Computed values

PW91 run on MgCdZn2O4 in Amm2, (010) surface, 8.0 Å film finished: WF = 5.05 eV
DFT-PBEsol run on ordered SnS0.5Te0.5(010) in Cm, 6.4 Å thin film finished: ionization potential (IP) = 4.31 eV
HSE06@PBE run on SnGeO4 in I41md, (110) surface, 9.4 Å film finished: calculated lowest direct bandgap = 3.059 eV
MACE-MPA-0 (machine-learned potential) run on CHf2N in C2/m finished: formation energy = -1.35 eV per atom
SCAN run on Ge2S3Sc2Se2 in P3m1 finished: hole conductivity effective mass (directional harmonic mean) = 0.473 m_0
MACE-MPA-0 (machine-learned potential) run on Ca4O3Se in Pm-3m finished: B_0 = 86 GPa
DFT-PBEsol run on Fe3Pt, (111)-oriented slab, thickness ≈ 8 Å finished: magnetization M = 2.14 μB/atom
DFT-PBE run on CoMoTa2 in Fm-3m (remark: without LO-TO splitting) finished: ω_max(Γ) = 233 cm^-1
DFT (r2SCAN) run on galena (PbS) in Fm-3m, sulfur-site bromine (Br_S), substituted fraction x = 1/16 finished: calculated largest energy gap near the Fermi level = 0.552 eV, calculated ε(lowest unoccupied) − ε(highest occupied) = 0.000 eV [expt.: undoped PbS (NaCl type, Fm-3m): band gap 0.42 eV (300 K, direct)]
optB88-vdW run on Al4MoTi in C2/m finished: DOS within ~0.4 eV of E_F = 0.465 states/eV per atom
DFT-PBEsol run on ordered GaSb0.75P0.25 in P-43m finished: DOS within ~0.4 eV of E_F = 0.040 states/eV per atom, highest Γ-point phonon frequency of the simulation cell = 306.6 cm^-1, mixing energy relative to GaSb and GaP in the F-43m structure = 48.41 meV/atom
PET-OMat-S (machine-learned potential) run on MoReS2Se2 in P21/m, 2D sheet, 1L nanosheet (remark: doubtful: it includes the strain energy of another functional's geometry) finished: formation energy = -0.53 eV per atom
rSCAN run on P4Sr3(010) in Fdd2, 4.3 Å thin film finished: EA = 1.79 eV
DFT-PBEsol run on ordered Zr0.5Ti0.5Si2 in Amm2 finished: atomic volume = 15.1 Å^3/atom
PET-OMat-S (machine-learned potential) run on AuInSe2, neutral gold antisite on the selenium site (Au_Se) (4-fold site) in a sheet, 36-atom supercell, elemental reference states finished: E_form = 1.73 eV
DFT (r2SCAN) run on ordered GaAs0.5Sb0.5 in R3m, antimony-site selenium (Se_Sb) (site 2 of 2), substituted fraction x = 1/8 finished: cell parameter a = 4.174 angstrom, unit-cell parameter c = 40.91 angstrom, average of the 4 shortest interatomic distances from the doping site = 2.587 angstrom, change in cell volume per atom = -0.231 %
DFT-PBE run on thortveitite-type O7Si2Y2 finished: minimum interatomic distance = 1.636 angstrom
DFT (LDA) run on rock-salt OZn in Fm-3m, neutral vacancy on the zinc sublattice (V_Zn), periodic cell with 32 atoms (remark: doubtful: the moment doesn't fit the electron count, so bands are partly filled on this k-mesh) finished: total magnetic moment per cell = 1.872 μ_B, maximum site-projected spin moment = 0.109 μ_B
DFT-PBEsol run on Ge2NiPt(100) in Pmn21, 7.2 Å thin film finished: mean distance to the closest neighbouring atom = 2.383 angstrom, height difference between the highest and lowest nuclei in the film = 5.611 angstrom, minimum interatomic distance = 2.306 angstrom
DFT-PBE run on GeN2Zn in R3m, zinc-site silver (Ag_Zn), 14.3% Ag doping finished: cell parameter a = 3.227 angstrom, unit-cell parameter c = 16.20 angstrom, average of the 4 shortest interatomic distances from the doping site = 2.192 angstrom, change in cell volume per atom = 1.773 %
PBE+D3(BJ) run on sudovikovite (PtSe2), +1.6% biaxial strain in the (0001) plane finished: DOS within ~0.4 eV of E_F = 0.267 states/eV per atom
DFT (r2SCAN) run on TiCo2NiSi5 in Imm2 finished: DOS within ~0.4 eV of E_F = 0.361 states/eV per atom
DFT-PBE run on AuW in Pm-3m finished: DOS within ~0.4 eV of E_F = 1.186 states/eV per atom, mixing enthalpy (reference states: W and Au, both in space group Im-3m) = 783.1 meV/atom
rSCAN run on ordered Hf0.5Zr0.5Si, (100)-oriented slab, ≈11-Å-thick layer with the outermost Zr substituted by Ta, indices in the ordered crystal's lattice basis finished: WF = 4.22 eV
revPBE run on ReW2(001) in Fmmm, 13.2 Å thin film (remark: doubtful: it includes the strain energy of another functional's geometry) finished: surface energy per unit area = 3.28 J/m2
DFT-PBE run on AlCuGa in F-43m, neutral vacancy on the gallium sublattice (V_Ga), 24-atom supercell, elemental reference states (remark: doubtful: it includes the strain energy of another functional's geometry) finished: E_form = 1.54 eV
DFT-PBEsol run on MoP(11-20) in P-6m2, 6.4 Å thin film finished: surface energy per unit area = 2.65 J/m2
r2SCAN+D3(BJ) run on S3SeTaW in P3m1, neutral sulfur antisite on the tungsten site (S_W), periodic cell with 24 atoms finished: DOS within ~0.4 eV of E_F = 0.476 states/eV per atom
PET-OMat-S (machine-learned potential) run on IrNiGaBi in Pmn21 finished: atomic volume = 18.3 Å^3/atom
DFT-PBEsol run on LiSi2N3 in Cmc21, (110) surface, 4.6 Å film finished: ionization potential (IP) = 5.28 eV
revTPSS run on ZrSSe, sheet finished: ionization potential (IP) = 6.00 eV
DFT (r2SCAN) run on CrB-type CaSi (remark: doubtful) finished: average electron speed at the Fermi level = 3.671 10⁵ m/s